compound & case & method & remark & thermodynamic transition level ε(+3/+2) relative to the valence band maximum under +2% biaxial strain in the (001) plane [eV] \\
\hline
m-HfO2 & hafnium self-interstitial, most stable geometry for each charge state & DFT-HSE06 & the supercell may bias an open shell's anisotropy; it may have changed its form; not checked against measurements & 4.001 \\